We ran DFT-PBEsol on Na8SeO3 [Pm-3m] and found that its density is 2.538 g/cm³, its mean distance to the nearest neighbour is 2.515 Å, its lattice constant a is 5.881 Å, its mean distance from O to its 8 nearest neighbours is 2.498 Å and its mean distance from Se to its 8 nearest neighbours is 2.704 Å.